DFT results

r2SCAN gives a neutral titanium-site vacancy (V_Ti) (site 3 of 3) in RbTi5Se8 (space group C2/m) (28-atom supercell, referenced to the pure elements) a defect formation energy of 2.35 eV. rev-vdW-DF2 gives a neutral tellurium-site vacancy (V_Te) (6-fold site) in NbTe5 (space group Cmcm) (36-atom cell, Nb-rich growth conditions) (remark: doubtful: it includes the strain energy of another functional's geometry) a defect formation energy of 0.29 eV. r2SCAN gives a neutral tellurium antisite on the bismuth site (Te_Bi) (site 2 of 2) in Ba8Bi5Te (space group I-4) (28-atom supercell, referenced to the pure elements) a defect formation energy of -2.25 eV. r2SCAN predicts that a neutral indium interstitial (In_i) in Zr6RuIn (space group R-3) (32-atom supercell, referenced to the pure elements) has a defect formation energy of 1.25 eV. HSE06 predicts that a neutral lanthanum interstitial (La_i) in La4InGe (space group P21/m) (24-atom supercell, referenced to the pure elements) (remark: doubtful: it includes the strain energy of another functional's geometry) has a defect formation energy of 0.94 eV. r2SCAN+SOC gives a neutral silicon-site vacancy (V_Si) (site 6 of 6) in Ge5Si9C2 (space group Pmm2) (32-atom supercell, referenced to the pure elements) (remark: doubtful: it includes the strain energy of another functional's geometry) a defect formation energy of 3.04 eV. r2SCAN predicts that a neutral scandium-site vacancy (V_Sc) in YScAuAg (space group F-43m) (32-atom supercell, referenced to the pure elements) has a defect formation energy of 1.42 eV. HSE06 gives a neutral tungsten-site vacancy (V_W) (site 2 of 6) in ZrTaW14 (space group Cmmm) (32-atom supercell, referenced to the pure elements) (remark: doubtful: it includes the strain energy of another functional's geometry) a defect formation energy of 4.88 eV. PBEsol gives a neutral copper antisite on the tin site (Cu_Sn) in CuInSn (space group P4/nmm) (24-atom supercell, referenced to the pure elements) a defect formation energy of 0.62 eV. LAK predicts that a neutral scandium-site vacancy (V_Sc) (site 1 of 3) in Y2Sc3InN6 (space group Pm) (24-atom supercell, referenced to the pure elements) (remark: doubtful: it includes the strain energy of another functional's geometry) has a defect formation energy of 9.11 eV. optB88-vdW predicts that a neutral iodine-site vacancy (V_I) (next to 2 I and 1 Sr) in SrI4 (space group P-1) (30-atom cell, Sr-rich growth conditions) (remark: doubtful: it includes the strain energy of another functional's geometry) has a defect formation energy of -0.24 eV. LDA predicts that a neutral magnesium-site vacancy (V_Mg) in Mg2NiIn8 (space group P4/mmm) (33-atom supercell, referenced to the pure elements) (remark: doubtful: it includes the strain energy of another functional's geometry) has a defect formation energy of 0.43 eV.